Computed values

| Formula | Space group | Case | Method | Remark | Result |
|---|---|---|---|---|---|
| aqueous cleavage of the Si-O bond of Si(OH)3-OB(OH)3⁻ (a cluster model of borosilicate glass) by HF with HCl | - | 3 more waters included explicitly, 1 mol dm⁻³ etchant with its components already associated, proceeds associatively | ωB97M-V/C-PCM//B3LYP-D4 | this method missed its lab check; the change with temperature is unreliable | log10 k (Eyring, per bond, k in s⁻¹, 80 °C, 1 M preassociated etchant) 7.1 |
| grain boundary diffusion of Mg in bcc Mo along the Σ3(112)[1-10] symmetric tilt boundary | - | - | RPBE | the same calculation in r2SCAN missed its lab check | excess energy of Mg on a substitutional site over the most favorable Mg configuration there 0.00 eV; excess energy of the Mg_Mo–V_Mo defect complex over the most favorable Mg state there 2.22 eV |
| nickel | Fm-3m, #225 | free-standing [110] nanowire (d = 0.99 nm), 18 atoms per unit cell | r²SCAN on rescaled PBEsol geometries | not checked against measurements | excess energy with respect to bulk at 0 K 0.654 eV/atom; excess energy normalized by the nominal surface area at 0 K 2.46 J/m2 |
| Al$_7$BN$_8$ | Cm, #8 | $\mathrm{K_{Al}}$, ordered compound, not a random alloy, Wyckoff site 4b, 4 × N at d$_{avg}$ = 1.90 Å | DD-RSH-CAM | a further charge may be stable | highest thermodynamically stable charge state 4 e |